DFT results

Compound	Symmetry	Case	Functional	Remark	Result
rutile TiO2 with 2 Sc for Ti and 1 O vacancy in 8 formula units	-	lowest arrangement found, (101) film clamped to the lattice of IrO2, space group P1, the ideal rutile cell's axes	DFT (PBEsol)	the same calculation in r2SCAN+rVV10 missed its lab check; r2SCAN+rVV10 missed a lab check of how strain shifts anatase's soft mode; undoped rutile TiO2 comes out much too soft	a-axis soft-mode frequency 216 1/cm; soft-mode frequency along the b axis 216 1/cm; soft-mode frequency along the c axis 263 1/cm; relative weight of the soft mode in the phonon part of the permittivity (E ∥ a) 0.16; relative contribution of the soft mode to the lattice dielectric constant along b 0.17; fraction of the c-axis ionic permittivity due to the soft mode 0.16
3C-SiC (F-43m) with As on 3.7% of the Si sites (1.8×10²¹ cm⁻³)	-	periodic array of neutral dopants, at the undoped r2SCAN lattice, no spin-orbit coupling	TASK on r2SCAN geometries	the same calculation in HSE06 missed its lab check	εF − εv 2.697 eV; m*e,opt 0.360 m0; Drude plasma frequency 2.62 eV
non-crystalline In-Ga oxide of metal composition In:Ga = 2:1	-	In atom (neighbours O at 2.05, 2.09, 2.12, 2.20 and 2.22 Å; nearest metal Ga at 3.10 Å), pristine structure from quench run 2	r2SCAN meta-GGA	not checked against measurements; a learned potential made the glass	In 1s binding energy shift without final-state effects, relative to the In average in the defect-free film -0.01 eV
solute oxygen at the asymmetric Σ75 (3 -4 0)/(2 -11 10) interface between two body-centred cubic molybdenum grains misoriented by 52.2°	-	lowest-energy decoration found, 2.69 solute atoms per nm²	r2SCAN meta-GGA	not checked against measurements; the solute changed the boundary's structure	average segregation energy per solute atom (reference: most stable site in bulk Mo, negative if bound) -2.73 eV
pair of neutral Ga and Ba atoms in vacuum	-	lowest electronic state found, head-on collision, vs. center-of-mass energy	scalar-relativistic MP2	not checked against measurements	r_min at 1000 eV 0.660 Å; r_min at 3000 eV 0.4676 Å
isolated Mo atom on substrate-free 1H-WS₂ single layer with two side-by-side through-thickness S divacancies	-	at the relaxed adatom position	r2SCAN+rVV10	this method missed its lab check	perpendicular distance from the mid-plane of the sheet 1.49 Å
gaseous TaCl5(PMe3)	-	name: pentachloro(trimethylphosphine)tantalum	r2SCAN-D4//ωB97X-D3(BJ)	not checked against measurements	IP_vert 9.20 eV; adiabatic ionization energy 8.57 eV; vertical electron affinity 1.69 eV; AEA 2.03 eV; vertical detachment energy of the anion 2.28 eV
In-doped wurtzite AlN with In on 41.7% of cation sites	-	σ = 0, Al₂₈In₂₀N₄₈ SQS (one configuration), homogeneous P reversal, wurtzite → h-BN-like → inverted wurtzite	r2SCAN+rVV10	-	transition-state cell volume normalized per cation site 23.67 Å³; axial ratio c/a of the saddle-point configuration 1.316; theoretical band gap Eg (at the transition state) 1.67 eV
BN	F-43m	Si substituting for N (Si_N), q = +2, 2S = 3, no scattering by free electrons or holes	HSE06 (partly with r2SCAN force constants) + T-matrix and Boltzmann transport	the same calculation in r2SCAN missed its lab check on dopants that give free carriers; the defect's scattering is probably a little low; leaves out scattering by the defect's spin or reorientation; from a small supercell, whose images affect the defect strongly	κph (T = 300 K, n_def = 1 × 10¹⁷ cm⁻³) 902 W/(m K); lattice thermal conductivity at room temperature for a defect concentration of 1 × 10¹⁸ cm⁻³ 880 W/(m K); phonon thermal conductivity at room temperature and a defect density of 1 × 10¹⁹ cm⁻³ 752 W/(m K); lattice thermal conductivity (LTC) with 1 × 10^20 defects/cm^3 at room temperature 439 W/(m K); kL (300 K, defect conc. 1e21 cm⁻³) 182 W/(m K)
wurtzite ZnO with Sr on 16.7% of the cation sites	-	stress-free, one quasi-random Zn40Sr8O48 cell	r2SCAN+rVV10	-	V/N_cation 25.61 Å³; lattice constant ratio (c/a) 1.584; ū (cell-averaged internal parameter) 0.3849
pristine ruthenium (0001) substrate	-	C atom (bonded to H, 2 C and Mo; one of 5 alike) of intact adsorbed Mo(C6H6)2, surface coverage 0.99 nm⁻²	r2SCAN on r2SCAN+rVV10 geometries	partly dissociated, with a bond stretched by over 18%; at best metastable, as a reacted form is lower	Bader atomic charge q(C) in the electronic ground state -0.11 e; final-state Bader charge of C, including the core-hole charge -1.30 e; increase in the adsorbate's Bader electron population with the core hole (an overestimate of the charge transfer) 0.94; spread of the C 1s initial-state shifts across like atoms (highest minus lowest) 0.17 eV
surface dissociation step CH(ad) → C(ad) + H(ad) on Al₃Sc(111), Al/Sc termination	-	-	harmonic transition-state theory on r2SCAN+rVV10//rev-vdW-DF2	the same calculation in rev-vdW-DF2 missed its lab check on barriers	decadic logarithm of the forward rate coefficient in s⁻¹ at 200 °C -2.1; decadic logarithm of the forward rate coefficient in s⁻¹ at 300 °C 0.6; decadic logarithm of the forward rate coefficient in s⁻¹ at 400 °C 2.5
gaseous TiCl4(AsH3)	-	name: (arsine)tetrachlorotitanium	ωB97X-D3(BJ)	-	Hirshfeld atomic charge of Ti 0.34 e; Hirshfeld charge q(Cl) per atom -0.14 e; Hirshfeld charge on the arsine ligand 0.23 e
Laves phase CsBi2	Fd-3m	r2SCAN structure	DFT (PBEsol)	without dispersion, so weakly bound layers or chains may lie too far apart	G/A (ballistic) across (001) 0.472 ×10¹⁵ S/m²; G/A (ballistic) across (110) 0.479 ×10¹⁵ S/m²; G/A (ballistic) across (111) 0.430 ×10¹⁵ S/m²
Ir(111)-(2×2) with 0.25 ML of O in fcc sites	-	C atom (bonded to 3 H and C; one of 2 alike) of intact adsorbed acetylacetone (enol), surface coverage 0.98 nm⁻²	PBEsol ΔSCF on r2SCAN+rVV10 geometries	not checked against measurements; a bond of the surface opens	core-level C 1s binding-energy shift (relative to C bonded to 3 H and C in gaseous Hacac, 1.49 Å from its heavy neighbour, after adding the adsorbate-free surface's work function) -1.25 eV
non-crystalline In-Zn oxide of metal composition In:Zn = 2:1	-	O atom (bonded to 4 In at 2.17 to 2.23 Å), pristine structure from quench run 1	HSE06 on r2SCAN geometries	such values missed their lab check; a learned potential made the glass	NQCC C_Q for ¹⁷O -2.07 MHz